DFT results

crystal	symmetry	theory	calculated E$_g$ [eV]
SrAg$_5$	P6/mmm, no. 191	r2SCAN meta-GGA	0.00
Na$_7$Zn$_3$Cl$_{13}$	P6$_3$, no. 173	HSE06 hybrid DFT	5.66
LaAgCd	P-62m, no. 189	r2SCAN meta-GGA	0.00
AuI$_2$Cl	P-42$_1$m, no. 113	DFT-LDA	0.69